DFT results

1. self-trapped holes (a peroxide at charge +2) in amorphous InGaZnO4 (cooled at 270 K/ps), on atoms within a few Å of an O site at the top of the valence band, originally bonded to Zn at 1.94 Å, Zn at 1.99 Å, Zn at 2.00 Å, In at 2.22 Å: HSE06 (relaxed in HSE06) (remark: a learned potential made the glass; not checked against measurements, and a related check on crystals missed; one site in one model; includes a lasting rearrangement of the glass) effective correlation energy U -0.55 eV